compound, space group, case, functional, remark, result
rhombohedral MgO6Si2Sn, "R3, #146", "sheet, 1 ML", r²SCAN+D3(BJ), doubtful, hole effective mass (harmonic mean over directions) 7.502 m0
Ba4SrPbCa2Se6S2, P1, -, HSE06 hybrid DFT, doubtful, hole effective mass (harmonic mean over directions) 0.694 m0
LiAlS2, I-42d, -, HSE06 hybrid DFT, -, hole effective mass (harmonic mean over directions) 0.709 m0
monoclinic ordered CaAl0.25Ga0.75AsO, "Cm, #8", -, r²SCAN+D3(BJ), -, hole effective mass (harmonic mean over directions) 0.247 m0
monoclinic ordered Hf0.5ZrTi0.5SO3, "C2, #5", -, DFT (PBEsol), doubtful, hole effective mass (harmonic mean over directions) 0.891 m0
YSc2N3, P4/nmm, -, MS-PBEl, -, hole effective mass (harmonic mean over directions) 0.359 m0
Mg5Se2S2Te, Cm, -, r2SCAN meta-GGA, -, hole effective mass (harmonic mean over directions) 0.788 m0; excess enthalpy over a mechanical mixture of I4/m Mg5Se4Te and I4/m Mg5S4Te 5.262 meV atom⁻¹
monoclinic Mg6Se5Te, "C2/m, #12", -, DFT (PBEsol), doubtful, hole effective mass (harmonic mean over directions) 0.619 m0
monoclinic dichlorodioxomolybdenum(VI), "Cc, #9", "sheet, N = 2 layers", HISS, doubtful, hole effective mass (harmonic mean over directions) 4.585 m0
rhombohedral AcF6Ga, "R-3m, #166", -, GAM, doubtful, hole effective mass (harmonic mean over directions) 2.765 m0
PdPt2Zn2O8, C2, -, DFT (PBEsol), -, hole effective mass (harmonic mean over directions) 2.030 m0; excess enthalpy over a mechanical mixture of C2/m Pd3Zn2O8 and C2/m Pt3Zn2O8 -2.604 meV atom⁻¹
InGa2Te3, Cm, "sheet, 2 layers", r²SCAN+rVV10, -, hole effective mass (harmonic mean over directions) 0.679 m0
monoclinic ClF2GeK, "P21/m, #11", -, DFT (PBEsol), doubtful, hole effective mass (harmonic mean over directions) 0.916 m0
monoclinic FeSSe, "P21/c, #14", -, DFT (PBEsol), doubtful, hole effective mass (harmonic mean over directions) 1.823 m0
tetragonal ordered BiOBr0.5I0.5, "P4mm, #99", -, r2SCAN meta-GGA, -, hole effective mass (harmonic mean over directions) 0.684 m0
monoclinic ordered PtS0.5SeTe0.5, "P21, #4", "sheet, N = 3 layers", r²SCAN+rVV10, -, hole effective mass (harmonic mean over directions) 0.808 m0